Calculated properties

crystal	space group	functional	energy offset between the first and second valence bands [eV]
Sr2NpO6H	P1	DFT-r2SCAN	0.05